Calculated properties

HSE06 run on Sn₂CaO₄ (Imma, #74) finished: calculated band gap = 2.37 eV
r2SCANh run on FeGa7Al24N32 (Cm) finished: E_form = -1.39 eV per atom